DFT results

polar orthorhombic (Pca21) Hf0.75Zr0.25O2 with Si on 3.12% of the cation sites, stress-free, one quasi-random Hf23Zr8SiO64 cell, uniform polarization reversal with oxygen crossing the cation planes, through Pbcm by r²SCAN+rVV10 → mean anion displacement relative to the cations 0.742 Å, path-averaged dynamical charge of the anion -2.04 e
Gd-doped polar orthorhombic HfO₂ (Pca2₁) with Gd on 12.5% of cation sites and charge-compensating vacancies on 3.12% of O sites, (111) film with εxx = εyy = -2% in the film plane, one Hf₂₈Gd₄O₆₂ SQS supercell, homogeneous reversal, former spacer layers carrying the polarization afterwards and former polar layers acting as spacers by r²SCAN+rVV10 (remark: includes an atom's hop to another site) → mean anion displacement relative to the cations 0.504 Å, path-averaged dynamical charge of the anion -1.97 e